Simulation summary

compound; case; functional; remark; result
Re3 cluster adsorbed on monolayer WS2; lowest-energy geometry found, no chemical reaction with the support; r2SCAN+rVV10; "this method missed its lab check; rests on an intact structure that is metastable against reacting with the surface"; "formation energy per atom with respect to bulk metal 4.38 eV; average binding energy per atom of the supported cluster, free-atom reference (positive = bound) 3.58 eV"
cluster of 2 aluminum atoms on the otherwise adsorbate-free (110) face of rutile TiO2; lowest-energy geometry found, no chemical reaction with the support; rev-vdW-DF2; "the same calculation in r2SCAN+rVV10 missed its lab check; an atom lies within the surface; the lowest form lies wholly beneath the top layer; depends on the slab's thickness"; "formation energy per atom with respect to bulk metal -1.18 eV; average binding energy per atom of the supported cluster, free-atom reference (positive = bound) 4.52 eV"
adsorbed Co cluster of 6 atoms on alpha-cristobalite SiO2 (101) having 4.9 Si-H sites per nm²; lowest-energy geometry found, no chemical reaction with the support; r2SCAN+rVV10; "this method missed its lab check; rests on an intact structure that is metastable against reacting with the surface; the reference is hcp Co, though this method puts fcc lower"; formation energy per atom with respect to bulk metal 2.24 eV
6-atom Pt cluster on β-Si3N4(10-10) with 4.5 NH2 and 4.5 NH per nm²; lowest-energy geometry found, no chemical reaction with the support; r2SCAN+rVV10; "this method missed its lab check; a lower flat form between the capping groups may have been missed; rests on an intact structure that is metastable against reacting with the surface; the flat form isn't level"; "formation energy per atom with respect to bulk metal 1.75 eV; average binding energy per atom of the supported cluster, free-atom reference (positive = bound) 4.36 eV; reaction energy for dissociation into adsorbed fragments of 4 and 2 atoms 2.74 eV; reaction energy for dissociation into adsorbed fragments of 3 and 3 atoms 2.30 eV"
Ru2 cluster adsorbed on monolayer MoTe2; lowest-energy geometry found, no chemical reaction with the support; r2SCAN+rVV10; "this method missed its lab check; rests on an intact structure that is metastable against reacting with the surface; the flat form isn't level"; "formation energy per atom with respect to bulk metal 3.75 eV; average binding energy per atom of the supported cluster, free-atom reference (positive = bound) 2.92 eV"